Computed values

[r²SCAN] a-Al2O3 covered by crystalline NbC (remark: a learned potential made the glass; this method failed its lab check): metal gate effective work function = 4.055 eV